compound; symmetry; method; remark; bulk elastic modulus [GPa]; measured
CuAg2AsSe4; #82; SevenNet-0 (machine-learned potential); -; 46; -
Hf2TaC2; R-3m; PET-OMAD-S (machine-learned potential); -; 192; -
Al3CoRu2; #123; PET-OMat-S (machine-learned potential); -; 185; -
ZnMnSe2; #115; r2SCAN+rVV10; not the ground state; 26; Zn0.5Mn0.5Se (alloy): bulk modulus = 55 GPa (ultrasonic)
BaNaSF; #129; N12; -; 42; -
HgAsAlSeTe3; #1; rev-vdW-DF2; -; 27; -
Al2GaBN4; #121; PBEsol; -; 231; -
NiPtRu4; #65; PBEsol; -; 302; -
NbTaPbO6; #8; PBEsol; -; 95; -
GaFeMg; #107; PBEsol; not the ground state; 71; -
Ga2In2AsSb3; #25; SG4; -; 50; -
Ga3CdCa; #119; PET-MAD-S 1.6 (machine-learned potential); -; 55; -